Calculated properties

Crystal & Method & Remark & Result \\
\hline
gas-phase reaction Mo(O)HF2 → MoOF + HF & CCSD(T)//ωB97M-V & not checked against measurements; the products need a change of spin & enthalpy of activation at 298 K (one step) 221.8 kJ/mol \\
gas-phase reaction SnMe4 + H2S → SnMe3(SH) + CH4 & ωB97M(2)//PBE0-D3(BJ) & not checked against measurements; the barrier from the reactants' complex may be much higher & ΔH^‡ at 298 K for one step, referenced to isolated reactants 157.0 kJ/mol \\